formula & symmetry & system & method & largest lasting moment of a d shell in the paramagnet [μB] & largest instantaneous moment of a d shell [μB] \\
\hline
tetragonal BaYCo4P4 & P4/mmm & - & PBEsol+DMFT & 0.269 & 1.397 \\
monoclinic LiCaGaN2 & P21/c & Co at the Li position (CoLi), Co doping level: 25% & PBEsol+DMFT & 1.886 & 1.966 \\